Simulation summary

[optB86b-vdW] wurtzite AlAs: calculated band gap Eg = 1.68 eV [expt.: AlAs (cubic, F-43m): band gap 2.16 eV (indirect)]